Calculated properties

compound	symmetry	method	result
Sr2Mg12Pt7	P-6, #174	r2SCAN	electrons per atom (filled shells, Pt 5d) 9.6; band centre from the Fermi level (filled shells, Pt 5d) -3.19 eV
InZr2Te4	P2/m	r2SCAN+rVV10	bulk modulus 28 GPa
CsTl2ClF2	P2_1/m, #11	r2SCAN+rVV10	mean electron effective mass 0.95 m_e
MgIn	Cm, #8	r2SCAN	formation energy -0.09 eV/atom
Sr2RhO4	I4/mmm	r2SCAN	interband ε2 (0.5 eV) 0.59; interband ε2 (0.75 eV) 0.18; interband ε2 (1 eV) 0.03; interband ε2 (1.25 eV) 0.18; interband ε2 (1.5 eV) 1.0; interband ε2 (2 eV) 2.4
PdTe2	Pnma, #62	r2SCAN+rVV10	mean Bader basin volume (Pd) 18.6 Å³; mean Bader basin volume (Te) 28.0 Å³
C12H17NO7	C2	r2SCAN + spin-orbit coupling	valence spin splitting 0.00 meV; conduction spin splitting 0.00 meV
Ni3Pd3Se8	R-3m, #166	r2SCAN	formation energy -0.33 eV/atom
RbLa2Ti2TaO10	P4mm, #99	r2SCAN	mean electron effective mass 0.71 m_e
Mn(OH)F	R3m, #160	r2SCAN+U+rVV10 shifted to the HSE06 gap	refractive index at 589 nm (across c) 1.59; refractive index at 589 nm (along c) 1.56
RbBiIn2I6	R3, #146	r2SCAN+rVV10	mean Bader charge (Rb) 0.84 e; mean Bader charge (Bi) 1.20 e; mean Bader charge (In) 0.63 e; mean Bader charge (I) -0.55 e
Y2HfCo2	Immm, #71	r2SCAN	Curie Weiss temperature 136 K
TaNb4B6	Cmmm, #65	r2SCAN	mean Bader basin volume (Ta) 11.5 Å³; mean Bader basin volume (Nb) 12.9 Å³; mean Bader basin volume (B) 9.2 Å³
K2CuBr5	I4mm	r2SCAN+rVV10	mean Bader charge (K) 0.86 e; mean Bader charge (Cu) 0.77 e; mean Bader charge (Br) -0.50 e
Ba7In13	P-3m1, #164	r2SCAN	electrons per atom (filled shells, Ba 5p) 6.0; band centre from the Fermi level (filled shells, Ba 5p) -14.21 eV; electrons per atom (filled shells, In 5s) 1.3; band centre from the Fermi level (filled shells, In 5s) -5.17 eV; electrons per atom (filled shells, In 5p) 2.4; band centre from the Fermi level (filled shells, In 5p) -2.25 eV
Bi2P4O13	C2/c, #15	r2SCAN	bulk over shear modulus 1.43; longitudinal sound speed 4.59 km/s; transverse sound speed 2.76 km/s; mean sound speed 3.05 km/s; Debye temperature 378 K; minimum lattice thermal conductivity 0.97 W/(m K)